[r²SCAN+rVV10] isolated Au atom on substrate-free 1H-MoSe2 single layer with two side-by-side through-thickness Se divacancies, where it lands, in a periodic sheet of 77 atoms: highest filled level relative to the vacuum (on the atom's side) = -5.35 eV, lowest empty level relative to the vacuum (on the atom's side) = -4.95 eV